First-principles data

- Cl$_{3}$STa (P2/c): HSE computed band gap 2.03 eV
- ordered Hf$_{0.5}$Zr$_{0.5}$O$_{2}$ (I$\bar{4}$m2): r²SCAN electronic permittivity by r2SCAN 4.00